Calculated properties

## SrZn2AlGe in Imm2, (112) surface, ending in Zn over SrZnAl and, on the other side, ending in Ge over SrZnAl
DFT (r2SCAN) results
γ_avg: 0.88 J/m^2
tensile surface stress averaged over both faces and all in-plane directions: 1.1 N/m

## Y6In2O in Fm-3m, cubic, (100) face, terminated by Y2In2 over Y4O and, on the other side, terminated by Y4O over Y2In2
DFT (r2SCAN) results
γ_avg: 1.01 J/m^2
tensile surface stress averaged over both faces and all in-plane directions: 1.7 N/m

## La3Ni4Ga2 in C2/m, monoclinic, (100) face, terminated by La over Ni and, on the other side, terminated by Ni over La
DFT (r2SCAN) results
γ_avg: 1.11 J/m^2
tensile surface stress averaged over both faces and all in-plane directions: 0.6 N/m

## MnTi2O4 in I4_1/a, tetragonal, (001) face, terminated by half a plane of Mn over 2 O
r2SCAN+U results
γ_avg: 1.24 J/m^2
tensile surface stress averaged over both faces and all in-plane directions: 0.6 N/m

## PrCuGe2 in Cmcm, orthorhombic, (010) face, terminated by Cu over 2 Ge and, on the other side, terminated by Pr over Ge
DFT (r2SCAN) results
γ_avg: 1.41 J/m^2
tensile surface stress averaged over both faces and all in-plane directions: 0.9 N/m

## MgSiAsP in Cc, monoclinic, (001) face, terminated by half a plane of AsP over MgSi
DFT (r2SCAN) results
γ_avg: 1.09 J/m^2
occupied surface-state level above the bulk VBM: 0.70 eV
surface LUMO depth below the bulk conduction band minimum: 0.41 eV
tensile surface stress averaged over both faces and all in-plane directions: 1.2 N/m

## Ca2Rh2Ga3Sn in Cm, monoclinic, (001) face, terminated by Ga over Rh and, on the other side, terminated by Sn over CaRh
DFT (r2SCAN) results
γ_avg: 1.08 J/m^2
tensile surface stress averaged over both faces and all in-plane directions: 0.9 N/m

## CaAs in P-62m, hexagonal, (11-20) face, terminated by Ca over 2 Ca and 6 As and, on the other side, terminated by 2 Ca over Ca and 6 As
r2SCAN+rVV10 results
γ_avg: 0.87 J/m^2
tensile surface stress averaged over both faces and all in-plane directions: 0.1 N/m

## Zr6Rh7Al16 in Fm-3m, cubic, (110) face, terminated by half a plane of Al over 2 Zr and, on the other side, terminated by half a plane of Al over Zr2Rh3Al8
DFT (r2SCAN) results
γ_avg: 1.97 J/m^2
tensile surface stress averaged over both faces and all in-plane directions: 2.1 N/m

## CuHg2GaSe4 in I-4, tetragonal, (102) face, terminated by half a plane of Se over Se and CuHg2GaSe2 and, on the other side, terminated by half a plane of Se over CuHg2GaSe2
r2SCAN+rVV10 results
γ_avg: 0.52 J/m^2
tensile surface stress averaged over both faces and all in-plane directions: 0.4 N/m

## cubic strontium molybdenum trioxide in Pm-3m, cubic, (111) face, terminated by half a plane of Mo over SrO3
DFT (r2SCAN) results
γ_avg: 1.81 J/m^2
tensile surface stress averaged over both faces and all in-plane directions: -0.3 N/m

## Cu3Nb(PO4)4 in Pm, (010) surface, ending in 2 O over CuNbP2O4 and, on the other side, ending in 2 O over Cu2P2O4
DFT (r2SCAN) results
γ_avg: 0.49 J/m^2
tensile surface stress averaged over both faces and all in-plane directions: 0.8 N/m